Ca5YZn6 (Cmmm); DFT-r2SCAN; CIE 1976 lightness: 75; CIE 1976 a* coordinate: 2; b*: -8; CIELAB chroma C*: 8
Zr2RhIr (Cmcm); DFT-r2SCAN; CIE 1976 lightness: 76; CIE 1976 a* coordinate: 1; b*: 4; CIELAB chroma C*: 5
Ni9GaAl2 (P4/mmm); DFT-r2SCAN; CIE 1976 lightness: 85; CIE 1976 a* coordinate: -2; b*: 4; CIELAB chroma C*: 5
Co2HfGe (Fm-3m); DFT-r2SCAN; CIE 1976 lightness: 78; CIE 1976 a* coordinate: -9; b*: 8; CIELAB chroma C*: 12
ZrFeNiSi2 (I-4m2); DFT-r2SCAN; CIE 1976 lightness: 74; CIE 1976 a* coordinate: 0.00; b*: 4; CIELAB chroma C*: 4
BaNiPdGe2 (I-4m2); DFT-r2SCAN; CIE 1976 lightness: 72; CIE 1976 a* coordinate: 9; b*: 2; CIELAB chroma C*: 9
Mg6InSn (P4/mmm); DFT-r2SCAN; CIE 1976 lightness: 91; CIE 1976 a* coordinate: 0.00; b*: 0.00; CIELAB chroma C*: 0.00
SnSe3 (P21/m); r²SCAN+rVV10; CIE 1976 lightness: 75; CIE 1976 a* coordinate: -2; b*: -1; CIELAB chroma C*: 2